Computed values

| formula | symmetry | case | theory | remark | result |
|---|---|---|---|---|---|
| double perovskite Na2LiAlH6 | - | -2% uniaxial strain along [110] | PBEsol | - | strain energy per atom 1.014 meV atom⁻¹; uniaxial stress (tension positive) -1.512 GPa |
| rhombohedral Mo6SbS8 | R-3, rhombohedral | +1.5% biaxial strain in the (0001) plane | CHGNet 0.3.0 (machine-learned potential) | - | strain energy per atom 1.162 meV atom⁻¹; half-trace of the in-plane stress tensor (compression negative) 0.606 GPa |
| monoclinic ordered Sb2SeS0.5Te1.5 | Cm, monoclinic | +3% biaxial strain in the (010) plane | PET-MAD-S 1.6 (machine-learned potential) | doubtful: it relaxed to a cell whose proportions differ from the given one's by over 8% | strain energy per atom 4.839 meV atom⁻¹; half-trace of the in-plane stress tensor (compression negative) 0.758 GPa |
| trigonal ordered W0.5Mo0.5Se0.25Te1.75 | P3m1, trigonal | +2% biaxial strain in the (0001) plane | rev-vdW-DF2 | doubtful | strain energy per atom 9.081 meV atom⁻¹ |
| NiAl | R-3m | -0.8% biaxial strain in the (0001) plane | PET-OMat-S (machine-learned potential) | - | strain energy per atom 1.231 meV atom⁻¹; half-trace of the in-plane stress tensor (compression negative) -1.994 GPa |
| rhombohedral ordered InGa0.5Al0.5O3 | R3, rhombohedral | +1% uniaxial strain along [0001] | SevenNet-l3i5 (machine-learned potential) | - | strain energy per atom 0.673 meV atom⁻¹; uniaxial stress (tension positive) 1.958 GPa |
| CsLaS2 | R-3m | +1.5% shear strain between [0001] and [1-100] | PBE+D3 | - | strain energy per atom 0.436 meV atom⁻¹; σ_shear 0.286 GPa |
| rhombohedral KYS2 | R-3m, rhombohedral | -3% biaxial strain in the (0001) plane | PET-OMat-S (machine-learned potential) | - | strain energy per atom 15.51 meV atom⁻¹; half-trace of the in-plane stress tensor (compression negative) -3.267 GPa |
| monoclinic FeCo2Pt | Cm, monoclinic | +1.5% uniaxial strain along [001] | EAM (force field) | - | strain energy per atom 1.806 meV atom⁻¹; uniaxial stress (tension positive) 3.303 GPa |
| alpha-lithium metagallate | - | -1% uniaxial strain along [0001] | PET-OMat-S (machine-learned potential) | - | strain energy per atom 0.633 meV atom⁻¹; uniaxial stress (tension positive) -2.175 GPa |
| cubic ErZnPb | F-43m, cubic | +3% biaxial strain in the (001) plane, other dimensions held | SevenNet-l3i5 (machine-learned potential) | not the ground state | strain energy per atom 18.43 meV atom⁻¹; half-trace of the in-plane stress tensor (compression negative) 3.675 GPa |
| monoclinic Ta2NbWO8 | C2/m, monoclinic | -2.4% biaxial strain in the (001) plane | PET-OMat-S (machine-learned potential) | - | strain energy per atom 7.157 meV atom⁻¹; half-trace of the in-plane stress tensor (compression negative) -3.927 GPa |